First-principles data

At the a mean-field microkinetic model on r2SCAN+rVV10//rev-vdW-DF2 (worse than guessing on published processes) level, thermal ALD of IrSi on Si-terminated IrSi(011) (axes b < a < c) from Ir(acac)3, then SiCl4, then H2 (doses: 10 Pa for 2 s then 100 Pa for 10 s then 100 Pa for 10 s, with 5 s purges, acac: acetylacetonate) (remark: this model missed its lab check; growth from the precursor alone may be false; the model has no sink for the precursor's carbon, so any that stays limits growth; unlimited, CVD-like growth from an endless supply of gas, off the film's composition, with solid C favoured; not yet steady) shows a net GPC (Ir, 300 °C) of 0.28 atoms/nm² and a net GPC (Si, 300 °C) of 0.077 atoms/nm². At the a mean-field microkinetic model on optB88-vdW//rev-vdW-DF2 (worse than guessing on published processes) level, Ir deposition on an Ir(111) substrate by thermal ALD with sequential exposures to IrCl3 and then O2 (doses: 10 Pa for 2 s then 100 Pa for 10 s, with 5 s purges) (remark: this model missed its lab check; unlimited, CVD-like growth from an endless supply of gas; the outcome rests on a by-product's vapour pressure, which is very unsure) shows a net GPC (Ir, 400 °C) of 1400 atoms/nm².